Calculated properties

Calculations on the Ge/a-Mg0.9B0.1O0.76N0.19 interface with DFT-r2SCAN (remark: a learned potential made the glass; this method failed its lab check) yield a gate dielectric density of 2.680 g/cm³ and a high-frequency dielectric constant of the insulator of 3.116.

Calculations on the ZrN–6H-SiC(000-1) interface with DFT-r2SCAN yield an interface energy of 1.10 J/m2.

Calculations on Zr2Pd on AlGaAs2(001) with r2SCAN with HSE06 band edges (remark: this method failed its lab check) yield an electron barrier height of 0.76 eV and a hole barrier height of 0.98 eV.

Calculations on P63/mmc La(0001) on P6/mmm Li3N(10-10) with r2SCAN+rVV10 (remark: this method failed a lab check: work of separation) yield a work of separation of 0.68 J/m2.

With r2SCAN+rVV10, we obtain for Pd(111) on Ta2O5(100) (B-type pentoxide structure) a metal–substrate distance of 2.06 Å.

With r2SCAN+rVV10, we obtain for P4/mmm TiAlN2(001) [rock salt (100)] on Pm-3m RuAl(100) a work of separation of 6.36 J/m2, a shortest distance across the interface of 2.10 Å and a contact potential difference of -2.57 eV.

Calculations on Pm-3m VIr3(100) on I4/mmm CaO2(001) with r2SCAN+rVV10 (remark: this method failed a lab check: work of separation) yield a work of separation of 6.25 J/m2.

With r2SCAN+rVV10, we obtain for cubic RuSi(110) with a cubic GaP(110) overlayer a work of separation of 1.88 J/m2, a shortest distance across the interface of 2.28 Å and an interface dipole Δ of -0.77 eV.